Calculated properties

* ReCo3 (P63/mmc): LDA (remark: doubtful) density of electronic states g(E) within roughly 0.2 eV on either side of the Fermi level 1.207 states/eV per atom
* ZrCdAl2 (P4/mmm): vdW-DF2 V/N 19.7 Å^3/atom
* InAl4PAs4 (R3m): r²SCAN V/N 23.4 Å^3/atom
* BiTe (bismuth monotelluride) (Fm-3m), -1.5% biaxial strain in the (001) plane: PET-OMat-S (machine-learned potential) energy relative to the unstrained structure 4.077 meV per atom, average of the two in-plane principal stresses (tension taken as positive) -1.283 GPa
* Hf3NbCN2 (Imm2): GGA-PBEsol ΔH_f -1.30 eV per atom
* ordered SnS0.2Te0.8 (R3m): SevenNet-l3i5 (machine-learned potential) stiffness matrix element C44 7.26 GPa, ν (Hill average) 0.368, v_L (polycrystal) 2.801 km s⁻¹, polycrystalline transverse sound velocity 1.282 km s⁻¹, Debye temperature (elastic) 136.3 K
* C14H12N2O4 (P-1): r2SCAN+D3(BJ) ΔH_f -0.30 eV per atom
* WV4 (I4/m), +2% biaxial strain in the (001) plane: PET-OMAD-S (machine-learned potential) energy relative to the unstrained structure 7.401 meV per atom, average of the two in-plane principal stresses (tension taken as positive) 4.451 GPa
* Hf5C4O (R-3m): HISS V/N 12.3 Å^3/atom
* SrS3 (P-421m): GGA-PBEsol (remark: without LO-TO splitting) highest-frequency Γ mode without LO–TO splitting 450 1/cm
* W2TiMoS8 (P3m1): r2SCAN+rVV10 ΔH_f -1.10 eV per atom
* V3Mo2Cr4 (P-3m1), at 20 GPa: r²SCAN lattice parameter along the a axis 4.075 Å, lattice parameter c 7.521 Å, crystal density 8.488 g/cm^3, average distance from each atom to its closest neighbor 2.463 Å, minimum first-shell distance around Mo 2.490 Å, maximum distance from Mo to its first-shell neighbors 2.876 Å
* Rh6CoPt (Cmmm): GGA-PBEsol (remark: without LO-TO splitting) highest-frequency Γ mode without LO–TO splitting 256 1/cm
* Mn6SiGeC2 (I-42m), +3% biaxial strain in the (001) plane: r²SCAN V/N 12.0 Å^3/atom
* SrGeF (R-3m): HSE Debye temperature (elastic) 337.3 K
* Fe6BSi2 (P-62m), +3% biaxial strain in the (0001) plane: WC density of electronic states g(E) within roughly 0.2 eV on either side of the Fermi level 0.646 states/eV per atom, spin polarization near E_F -38.40 %, highest spin moment of any atom 2.104 μB